Simulation summary

crystal, space group, system, theory, remark, result
a-In-Zn-O (cation ratio In:Zn = 1:3), -, "In atom (bonded to 5 O and 1 H; to 5 O without the defect; 2.22 Å from the defect) at interstitial H (charge -1; as H on metal; nearest metals Zn at 1.6 Å, Zn at 1.9 Å, In at 2.2 Å, Zn at 3.0 Å and Zn at 3.1 Å)", LAK on r2SCAN geometries, "such values missed their lab check, which had only other elements; a learned potential made the glass; usually not the lowest form at this charge", ¹¹⁵In C_Q 253 MHz
"single hydrogen atom at an oxygen vacancy site in amorphous In-Ga-Mg oxide, cation ratio In:Ga:Mg = 1:1:1", -, site-averaged, hybrid DFT (HSE06), a learned potential made the glass; not checked against measurements, "reaction energy per H atom for vacancy filling by H2 gas (negative if favourable), vacancy charge 0 empty and +1 filled, EF at the conduction band minimum 0.18 eV; reaction energy per H atom for vacancy filling by H2 gas (negative if favourable), vacancy charge +2 empty and +1 filled, EF at the conduction band minimum -0.96 eV"
beta-Si3N4, -, "Ir-for-Si substitution (Ir_Si), charge -2, spin 1/2, about C1 symmetry, nucleus: N with 3 Si at 1.73 to 1.78 Å, 3.09 Å from the atom with the most spin", hybrid DFT (HSE06), the ground state is unsure, isotropic hyperfine parameter A_iso of ¹⁴N 14.2 MHz; ¹⁴N dipolar HFCC A_dip (A∥ = A_iso + 2A_dip) 2.27 MHz; ¹⁴N quadrupole coupling constant e²qQ/h -2.17 MHz; EFG asymmetry parameter η 0.15; local spin population from Voronoi analysis 0.057 electrons; integrated s spin density inside the atomic PAW sphere 0.005 electrons
tantalum nitride TaN, "P-62m, #189", "P at a vacancy trap on the N sublattice, P adjacent to 5 Ta and 2 N, including the cost of creating the N vacancy, relative to gas-phase P2 and pure nitrogen", RPBE on rescaled r2SCAN geometries, not checked against measurements, E_sol (no ZPE) 2.97 eV; ΔE_sol (with r2SCAN ZPE correction) 3.04 eV
GaAs(110) slab with 2.2 HCl per nm² adsorbed on its originally bare surface, -, in-plane supercell area: 1.35 nm2, RPBE//r2SCAN+rVV10, r2SCAN+rVV10 missed its lab check on level shifts, "vacuum level shift relative to the unmodified surface, referenced to the electrostatic potential deep in the slab 0.67 eV"
diamond cubic Si, "Fd-3m, #227", "Ni–S complex (Ni_i–S_Si), charge +1, spin 1/2, about C1 symmetry, nucleus: Si with 4 Si at 2.35 to 2.37 Å, 4.79 Å from the atom with the most spin", DD-PBE0 on HSE06 geometries, the isotropic part lacks core polarization, A_iso(²⁹Si) -35.8 MHz; silicon-29 dipolar hyperfine coupling constant (A∥ − A_iso)/2 -2.43 MHz
hydroxylated (101) face of α-cristobalite SiO2 with 4.9 OH nm⁻² present as single silanols, -, "band of the Si-O stretch of OH bonded to Hf and Si (one mode per cell) at the reacting site before the step O-HfCl3* + MeOH → O-HfCl2(OMe)* + HCl (earlier: HfCl4 binds at O-H and loses Cl as HCl), slab model with a cell area of 1.6 nm²", rev-vdW-DF2, -, bond length averaged over the stretching bonds 1.688 Å
monoclinic HfO2, P21/c, "Sc on Hf's site next to interstitial Li, charge +1, spin 1/2, about C1 symmetry, nucleus: Li with 5 O at 1.83 to 2.14 Å, 1 Sc at 2.43 Å and 2 Hf at 2.66 to 2.81 Å, part of the defect, 2.14 Å from the atom with the most spin", hybrid DFT (HSE06), -, contact hyperfine coupling to the lithium-7 nucleus -3.61 MHz; anisotropic ⁷Li hyperfine constant b (A∥ = a + 2b) 2.16 MHz; ⁷Li quadrupolar coupling constant CQ 0.21 MHz; EFG asymmetry parameter η 0.60; local spin population from Voronoi analysis -0.004 electrons; spin-up minus spin-down p occupation in the atom's PAW sphere -0.001 electrons
hydrogen interstitial (H_i) in amorphous Sn-Zn oxide with Sn:Zn = 1:1, -, "number of atoms: 155, sample index: 2, Fermi level: CBM, reference: ½H2", HISS, a learned potential made the glass; not checked against measurements; includes a lasting rearrangement of the glass, "defect formation energy at the lowest-energy site (q = -1, OH beside two trapped electrons) -0.49 eV"
4H-SiC, -, "Ru interstitial (Ru_i), spin magnetic moments of 0 and 1 μB in charge states +2 and +1, respectively", DD-r2SCAN, -, "mass-weighted displacement ΔQ between charge states +2 and +1 1.03 amu^½ Å; largest atom displacement on changing charge state, +2/+1 0.09 Å"
bare MgO(100), -, "ordered monolayer of the amine C10H6F17N (R-NH2 → RNH2*, R = 1H,1H,2H,2H-perfluorodecyl), 3.79 molecules per nm², 2 per cell", r2SCAN+rVV10 on rev-vdW-DF2 geometries, not checked against measurements, SAM formation energy per molecule vs the unfunctionalized surface and gas-phase precursor (negative if exothermic) -1.53 eV
8-formula-unit perovskite SrZrO3 cell containing 1 Sc in place of Zr and 1 H on interstitial sites, -, "lowest-energy config. found, stress = 0, SG P1, pseudocubic a ≤ b ≤ c", DFT (LDA), not checked against measurements, "unit-cell edge length a 4.043 Å; b-axis lattice constant 4.061 Å; cell length c 4.062 Å; V per formula unit 66.69 Å3; ⟨B–X–B⟩ angle (B = octahedral cation, X = bridging anion) 153.8 °; largest departure of a unit-cell angle from 90° 0.8 °"
P on Ru's site in amorphous Ru70Ta30, -, mean over sites, DFT (r2SCAN), not checked against measurements; a learned potential made the glass; sites were chosen for an easy hop of the host's atom, "binding energy with an adjacent ruthenium vacancy, positive when binding is favorable 0.22 eV; barrier to jump into a neighbouring Ru vacancy 0.35 eV"
cubic SrTiO3, Pm-3m, Ir on Sr's site, DD-RSH-CAM, -, "r_min(Ir–O), charge state q = 0 1.96 Å; distance of the Ir atom from the lattice site, charge 0 1.53 Å; r_min(Ir–O), charge state q = -1 2.06 Å; distance of the Ir atom from the lattice site, charge -1 1.65 Å"
wurtzite BeO, "P63mc, #186", K-for-Be substitution (K_Be), DD-RSH-CAM, a lower state may be missing; this method missed its lab check on levels, 300 K emission peak width (FWHM) for capture of a CBM electron by the 0 charge state 0.97 eV
decomposition of adsorbed SiH(CH3)3 to adsorbed SiH(CH3)2 and adsorbed CH3 on the Pt(111) surface, -, -, RPBE//rev-vdW-DF2, not checked against measurements, "energy change of the surface reaction, each species adsorbed on its own -0.69 eV"
magnesium zinc selenide MgZn3Se4, "P-43m, #215", "Fe-for-Zn substitution (Fe_Zn), chemically ordered alloy", r2SCAN with HSE06 band edges, this method missed its lab check, highest stable charge q 1 e; lowest stable charge state 0.00 e
B diffusion along the Rh(111)/O-terminated α-quartz SiO2(0001) coincidence interface, -, "13:4 surface unit cells, twist angle 13.9°, in-plane strain in SiO2 of -1.5% and -1.5%", DFT (PBEsol), the same calculation in r2SCAN missed its lab check; an idealized interface, excess energy of B on a substitutional site over the most favorable B configuration there 0.00 eV
zinc telluride ZnTe, "F-43m, #216", "Sn-for-Zn substitution (Sn_Zn), most stable configuration of each charge state", hybrid DFT (HSE06), not checked against measurements, "defect relaxation volume for q = 0 28.7 Å3; dE_f/dε for biaxial strain in the (001) plane, tension positive, q = 0 -79 meV/%; formation energy change per unit tensile strain under [110] uniaxial stress, defect charge 0 -39 meV/%"
isolated Al adatom on Rh(111) at an A step (square microfacet), -, -, RPBE, the same calculation in r2SCAN+rVV10 missed its lab check on metal adatoms, E_ads(step foot) relative to the gas-phase atom (negative = exothermic) -5.031 eV
anatase TiO2, -, "Co-for-Ti substitution (Co_Ti), spin magnetic moments of 2 and 1 μB in charge states +1 and 0, respectively", DFT (r2SCAN), the same atoms are lower as another defect, "mass-weighted displacement ΔQ between charge states +1 and 0 1.77 amu^½ Å; largest atom displacement on changing charge state, +1/0 0.15 Å"
formation of RhF2* and F* from RhF3* on the Al/Rh-terminated RhAl(110) slab with Cl preadsorbed at an areal density of 3.0 nm⁻², -, periodic surface cell of 1.01 square nanometres, optB88-vdW//rev-vdW-DF2, the same calculation in rev-vdW-DF2 missed its lab check on clean surfaces' barriers; the saddle has no imaginary mode on a rigid slab; the saddle is mainly another motion than the bond's breaking; the clean surface's value is doubtful; further bonds break past the saddle, "transition-state energy relative to that on the clean surface, both referenced to the gas phase -0.96 eV"
reaction Al(acac)Cl* → AlCl* + acac* on Al-terminated Ni2Al3(10-11), -, acac: acetylacetonate, harmonic transition-state theory on optB88-vdW//rev-vdW-DF2, the same calculation in rev-vdW-DF2 missed its lab check on barriers; no saddle was found on the path, "log10 of the forward rate constant in s⁻¹ at 200 °C 2.1; log10 of the forward rate constant in s⁻¹ at 300 °C 4.3; log10 of the forward rate constant in s⁻¹ at 400 °C 5.8; log10 of the reverse rate constant in s⁻¹ at 300 °C, per site at unit coverages 5.7"
transition state for B diffusion into Ru(10-11), -, "B at 1.5 at./nm², between its strongest binding sites on the surface and within 2.15 Å below it", rev-vdW-DF2, -, "B local-mode frequency, lower of two normal to the migration path, host frozen 276 cm^-1; frequency ν of the stiffer of the two B vibrations perpendicular to the diffusion path, host held fixed 717 cm^-1"
a-In-Zn-O (cation ratio In:Zn = 2:1), -, "O atom (neighbours In at 2.16 Å (which has 5 O), In at 2.16 Å (6 O), In at 2.22 Å (5 O), In at 2.41 Å (6 O); 2.7 Å from the defect) at interstitial H (charge -1; as H on metal; nearest metals In at 1.9 Å, In at 1.9 Å, In at 2.5 Å, In at 3.1 Å and In at 3.4 Å)", r2SCAN ΔSCF, "not checked against measurements; a learned potential made the glass; the structure isn't a minimum in HSE06; usually not the lowest form at this charge; includes a lasting rearrangement of the glass; without the cell's charged background, about 0.2 eV higher per unit of positive charge", O 1s core-level binding energy shift relative to the O average in the defect-free film -0.49 eV
rutile GeO2, -, "Ni-for-Ge substitution (Ni_Ge), charge -2, spin 1, about D2h symmetry, nucleus: O with 3 Ge at 1.86 to 1.90 Å, 4.38 Å from the atom with the most spin, mean of 2 alike", hybrid DFT (HSE06), -, ¹⁷O A-tensor eigenvalue of smallest magnitude -3.93 MHz; ¹⁷O principal hyperfine coupling constant (middle by magnitude) -3.97 MHz; largest-magnitude principal value of the ¹⁷O hyperfine tensor -5.01 MHz; core contribution to the ¹⁷O Fermi contact term 0.08 MHz
"GaN (10-10) slab with every top Ga bonded to one OH and every top N to one H, after swapping 1.0 OH/nm² for F", -, in-plane supercell area: 0.99 nm2, r2SCAN+rVV10, -, "vacuum level shift relative to the unmodified surface, referenced to the electrostatic potential deep in the slab 0.22 eV"
Si–Si bond rupture on H₂O attack in aqueous medium (silicon represented by the cluster SiH2(SiH3)–SiH3), -, "no-adduct direct mechanism, +1 explicit H2O, neat water", LC-ωPBE-D3(BJ)/SMD//B3LYP-D4, this method missed its lab check, "G(reactant complex) − G(separated reactants) at 25 °C 19.3 kJ mol⁻¹; TS ΔG relative to infinitely separated reactants, Si-O bond formation, Si-Si bond cleavage and H transfer, 25 °C 172.7 kJ mol⁻¹; free energy of the product complex with respect to the isolated reactants at 25 °C -32.5 kJ mol⁻¹"
a-InGaZnO4 with OH coverage of 6.9 nm⁻², -, "C atom (in C8H18N2W; bonded to N and 3 C; one of 2 alike) of the adsorbed product of the step O-H* + O-W(NtBu)2(NMe2)* → (O)2W(NtBu)2* + HNMe2 (earlier: W(NtBu)2(NMe2)2 binds at O-H and loses NMe2 as HNMe2), surface coverage 0.86 nm⁻²", r2SCAN on r2SCAN+rVV10 geometries, "one small patch, and a learned potential made the glass; the surface is metastable, as it has a lower form; the product may have lower forms", "ground-state Bader charge of C 0.49 e; C Bader charge (core-hole state, incl. hole charge) -0.66 e; gain in QTAIM electron population of the adsorbate due to the core hole (exaggerates the charge transfer) 0.21; range of initial-state C 1s core-level shifts among like atoms (max − min) 0.16 eV"
zirconium boride ZrB2, "P6/mmm, #191", "AlB2-type crystal, [2-1-10] tensile test, cell otherwise free to relax", DFT (r2SCAN), -, initial modulus of elasticity 541 GPa
"2×1 reconstructed Si0.5Ge0.5(100) surface, each dimer atom bearing one H, with Cl substituted for H at a density of 3.3 per square nanometre", -, "recoil ejection of SiCl from the surface, outward-normal kick to the whole SiCl group, 2 Si-Si and 1 Si-Ge bonds to the surface, Si 2.00 Å below the highest atom, 1.22 nm² cell, 0 K, one trajectory, 9.558 eV recoil", r2SCAN molecular dynamics, -, increase in potential energy at t = 9.69 fs 0.90 eV; increase in potential energy at t = 20.1 fs 2.60 eV; increase in potential energy at t = 33.47 fs 4.53 eV; increase in potential energy at t = 48.68 fs 5.78 eV; increase in potential energy at t = 64.08 fs 6.34 eV; increase in potential energy at t = 86.08 fs 6.39 eV
gas-phase dissociation Hf(SiCl3)(NMe2)3 → Hf(SiCl3)(NMe2)2 + NMe2, -, -, B2GP-PLYP-D3(BJ)//ωB97X-D3(BJ), not checked against measurements, bond dissociation energy at 0 K 4.64 eV